crystal, symmetry, case, functional, remark, result
ordered W0.5Mo0.5O3, R3m, -0.5% (0001) biaxial strain, r²SCAN, -, energy relative to the unstrained structure 0.641 meV per atom; average of the two in-plane principal stresses (tension taken as positive) -1.202 GPa
MgB2GeO6, R-3, +3% shear strain between [1-100] and [0001], MACE-MPA-0 (machine-learned potential), -, energy relative to the unstrained structure 1.781 meV per atom; shear stress τ 2.097 GPa
Sr3SiO, Imma, -0.5% biaxial strain in the (100) plane, PET-OMat-S+D3(BJ) (machine-learned potential), -, energy relative to the unstrained structure 0.410 meV per atom; average of the two in-plane principal stresses (tension taken as positive) -0.558 GPa
tetragonal AIS, -, "(001) plane strained biaxially by +2.25%, remaining dimensions unchanged", r²SCAN, -, energy relative to the unstrained structure 8.883 meV per atom; average of the two in-plane principal stresses (tension taken as positive) 2.503 GPa
XA-type Fe2CoSi, -, +2% (001) biaxial strain, PET-OMat-S (machine-learned potential), -, energy relative to the unstrained structure 7.539 meV per atom; average of the two in-plane principal stresses (tension taken as positive) 5.424 GPa
In5Al3P4Sb4, R3m, +1.6% biaxial strain in the (0001) plane, GGA-PBEsol, -, energy relative to the unstrained structure 4.980 meV per atom; average of the two in-plane principal stresses (tension taken as positive) 1.756 GPa
Ni4Co2AuIn3, Pm, +1.5% biaxial strain in the (001) plane, SevenNet-l3i5 (machine-learned potential), -, energy relative to the unstrained structure 2.766 meV per atom; average of the two in-plane principal stresses (tension taken as positive) 1.827 GPa
Pb4GeS5, I4, -1.6% (001) biaxial strain, PET-OMAD-S (machine-learned potential), -, energy relative to the unstrained structure 5.959 meV per atom; average of the two in-plane principal stresses (tension taken as positive) -2.505 GPa
BaAg2GeSSe3, Cm, "-2.25% uniaxial deformation along [100], cell otherwise fixed", SevenNet-0 (machine-learned potential), -, energy relative to the unstrained structure 1.411 meV per atom; σ_uniaxial (tensile > 0) -0.760 GPa
ordered Zr0.5Ti0.5Co, Fm-3m, -0.8% (111) biaxial strain, PET-OMat-S (machine-learned potential), -, energy relative to the unstrained structure 1.112 meV per atom; average of the two in-plane principal stresses (tension taken as positive) -1.495 GPa
TiIrCu4, F-43m, -1.2% (001) biaxial strain, PET-OMat-S (machine-learned potential), -, energy relative to the unstrained structure 3.520 meV per atom; average of the two in-plane principal stresses (tension taken as positive) -3.755 GPa
Ga4AlInN6, Cmmm, "+1.6% uniaxial deformation along [001], cell otherwise fixed", GGA-PBEsol, -, energy relative to the unstrained structure 2.529 meV per atom; σ_uniaxial (tensile > 0) 5.000 GPa
Sb2SSeTe, C2/m, -1% (100) biaxial strain, PBEsol+D3, -, energy relative to the unstrained structure 1.507 meV per atom; average of the two in-plane principal stresses (tension taken as positive) -0.913 GPa
WCrNi, Imma, -1% (010) biaxial strain, r²SCAN, doubtful, energy relative to the unstrained structure 3.330 meV per atom
Pd5AuIn4, P4/mmm, +1% (100) biaxial strain, MACE-MPA-0 (machine-learned potential), -, energy relative to the unstrained structure 0.269 meV per atom; average of the two in-plane principal stresses (tension taken as positive) 0.251 GPa
orthorhombic beryllium silicon nitride, Pna2_1, uniaxial strain ε = -2.4% along [010], r²SCAN, -, energy relative to the unstrained structure 7.317 meV per atom; σ_uniaxial (tensile > 0) -11.58 GPa